Calculated properties

[DFT-r2SCAN] Lu2Mg2Ga2HfGeO12(010) slab (Ibca) (remark: may be polar): surface formation energy = 1.54 J m-2
[DFT-r2SCAN] Zn12AuHf11O36(111) slab (P1): surface formation energy = 1.29 J m-2